{"compound": "PbB4O7", "space_group": "Pmn21", "method": "r2SCAN", "formation energy [eV per atom]": -2.42, "experiment": "formation enthalpy = -2858 kJ/mol (298 K)"}